Simulation summary

formula & symmetry & case & method & surface energy [J/m^2] \\
\hline
ScZn$_2$(10-10) surface & P6$_3$/mmc, hexagonal & 9.0 Å film & PET-OMAD-S (machine-learned potential) & 1.39 \\